monoclinic Na₂NpS₄Sn (P2/m, monoclinic); r2SCAN; DOS effective mass md* of the conduction band: 12 m_0; 300 K effective density of conduction-band states NC: 1e+21 per cm³; gap to the next-higher conduction band in the same spin channel: 0.02 eV; mh*: 0.88 m_0; mh* (DOS): 1.9 m_0; Nv at room temperature: 6.7e+19 per cm³
RaSr2Se3 (P-3m1); r2SCAN+rVV10; DOS effective mass md* of the conduction band: 1.0 m_0; 300 K effective density of conduction-band states NC: 2.6e+19 per cm³; energy distance from the lowest conduction band to the next: 1.49 eV; mh*: 0.90 m_0; mh* (DOS): 1.1 m_0; Nv at room temperature: 2.9e+19 per cm³
monoclinic In₄S₇Sn (Pc, monoclinic); r2SCAN+rVV10; DOS effective mass md* of the conduction band: 0.44 m_0; 300 K effective density of conduction-band states NC: 7.3e+18 per cm³; energy distance from the lowest conduction band to the next: 0.34 eV; mh*: 2.2 m_0; mh* (DOS): 2.1 m_0; Nv at room temperature: 7.9e+19 per cm³
KCo2ScCl8 (C2/m); r2SCAN+U+rVV10; DOS effective mass md* of the conduction band: 9.8 m_0; 300 K effective density of conduction-band states NC: 7.7e+20 per cm³; gap to the next-higher conduction band in the same spin channel: 0.01 eV; mh*: 12 m_0; mh* (DOS): 10 m_0; Nv at room temperature: 8.2e+20 per cm³